H2Cd2O3 [P-3m1] by r²SCAN+D3(BJ) → volume per atom 10.9 Å³/atom
NaMoCl6 (sodium molybdenum chloride) [R-3], neutral antisite Na on the Mo sublattice, 32-atom supercell by hybrid DFT (HSE06) → cell spin magnetic moment 1 Bohr magnetons, maximum site-projected spin moment 0.513 Bohr magnetons
Cd4Zn4Se7Te [Pm], In-for-Zn substitution (site 4 of 4), sublattice concentration 1/8 by DFT (r2SCAN) → cell parameter a 7.369 Å, lattice parameter b 4.254 Å, lattice parameter c 14.05 Å, average bond length at the dopant site (4 nearest neighbors) 2.722 Å, per-atom volume change ΔV/V0 2.512 %
Co2PtTe6 [P-31m], (11-20) surface, 10.0 Å film by hybrid DFT (HSE06) → calculated band gap Eg 0.00 eV
Hf2PtGa2 intermetallic [C2/m], (001) surface, 8.6 Å slab by optB88-vdW → mean density of states in a window of roughly ±0.2 eV centred on EF 0.684 states/eV per atom
Mg2HfTiP3N [C2/m] by MACE-MPA-0 (machine-learned potential) → enthalpy of formation -0.74 eV per atom
Ta2NbW5 intermetallic [P2/m] by BLYP → mean density of states in a window of roughly ±0.4 eV centred on EF 0.544 states/eV per atom
Pd9Ag2Sn [P4/mmm] by hybrid DFT (HSE06) → mean density of states in a window of roughly ±0.4 eV centred on EF 0.570 states/eV per atom
ScRuNiZn intermetallic [F-43m], (110) surface, 6.4 Å slab by DFT (r2SCAN) → calculated band gap Eg 0.00 eV
HfO2 (hafnium oxide) [Pbcn], (100) surface, 9.8 Å slab by hybrid DFT (HSE06) → calculated band gap Eg 5.53 eV [experiment: bulk HfO2 (phase not stated): band gap = 5.68 eV]
VMo2CrO6 (vanadium molybdenum chromium oxide) [R3], W-for-Cr substitution, sublattice concentration 1/4 by AM05 (remark: doubtful) → cell spin magnetic moment 0.052 Bohr magnetons, maximum site-projected spin moment 0.017 Bohr magnetons
4H-SiC, Zn-for-Si substitution (site 2 of 2), sublattice concentration 1/16 by WC (remark: doubtful: it includes the strain energy of another functional's geometry) → ΔE_sub 4.17 eV
Mg3HgSe4 [Pmn21], Cd substituting for Hg, 1 in 4 by DFT (r2SCAN) → calculated largest energy gap near the Fermi level 2.215 eV, calculated HOMO-LUMO gap 2.215 eV
Y2PtTe (yttrium platinum telluride) [R-3m], (11-20) surface, 4.1 Å slab by DFT-PBEsol → mean density of states in a window of roughly ±0.2 eV centred on EF 0.571 states/eV per atom
Sr5CaAs4P2 [Amm2] by DFT (LDA) (remark: doubtful: it includes the strain energy of another functional's geometry) → enthalpy of formation -1.17 eV per atom
SrNi2Si2 (strontium nickel silicide) [I4/mmm], (101) surface, 7.5 Å slab by MACE-MPA-0 (machine-learned potential) → surface energy per unit area 1.02 J/m2